We ran HISS on the Pt3Al(311) surface in Pm-3m (film thickness 5.8 Å) (remark: doubtful: the cells may differ in a second way, such as a distortion that only some of them made, so their differences needn't come from the stated change) and found that its workfunction is 5.2 eV.

When a film with its surfaces parallel to the (001) planes of PtPd8Sn2 (about 12 Å thick, orientation given in the ordered crystal's axes, with copper in place of the outermost palladium) is calculated with DFT-PBEsol, the workfunction is 4.4 eV.

When the (101) surface of W3MoCr2 in P4/mmm (5.8 Å film) is calculated with r²SCAN+rVV10, the workfunction is 4.3 eV.

We ran DFT-PBEsol on the ScPt2Zn(100) surface in I-4m2 (film thickness 7.6 Å) and found that its workfunction is 4.3 eV.

When a two-dimensional (2D) nanosheet of Ti2MnTe6 is calculated with hybrid DFT (HSE06), the workfunction is 5.2 eV.

When the Y2InN(110) surface in Cmcm (film thickness 10.3 Å) is calculated with hybrid DFT (HSE06), the workfunction is 3.1 eV.

We ran DFT-PBEsol on the La6P5S(010) surface in C2/m (film thickness 6.3 Å) and found that its workfunction is 3.2 eV.

When the orthorhombic LaTiO3(100) surface in Pnma (film thickness 8.4 Å) is calculated with optPBE-vdW, the workfunction is 3.0 eV.

When the Zr4Mn(100) surface in I4/m (film thickness 11.7 Å) is calculated with vdW-DF-C09, the workfunction is 2.9 eV.

When the Mg4IrPdIn2(11-20) surface in P-6m2 (film thickness 9.2 Å) is calculated with DFT-PBEsol, the workfunction is 4.2 eV.

We ran vdW-DF3-opt1 on the WSb2S(010) surface in C2/m (film thickness 7.9 Å) and found that its workfunction is 4.5 eV.

When the ZrAgZn2(110) surface in Fm-3m (film thickness 4.5 Å) is calculated with r²SCAN+SOC, the workfunction is 4.1 eV.